When Y(In) in c-indium(III) oxide (indium site of C2 point symmetry, charge q = +2, scattering from mobile carriers omitted, [defect] = 1 × 10²⁶ m⁻³) is calculated with HSE06 (partly with r²SCAN force constants) + T-matrix and Boltzmann transport (remark: the same calculation in r2SCAN missed its lab check on dopants that give free carriers), the average phonon-defect scattering rate at 0.5 THz due to the mass difference only is 0.00074 ns⁻¹, the average phonon-defect scattering rate at 1 THz due to the mass difference only is 0.012 ns⁻¹, the average phonon-defect scattering rate at 1.5 THz due to the mass difference only is 0.061 ns⁻¹, the average phonon-defect scattering rate at 2 THz due to the mass difference only is 0.21 ns⁻¹, the average phonon-defect scattering rate at 3 THz due to the mass difference only is 1.5 ns⁻¹ and the average phonon-defect scattering rate at 4 THz due to the mass difference only is 6.2 ns⁻¹.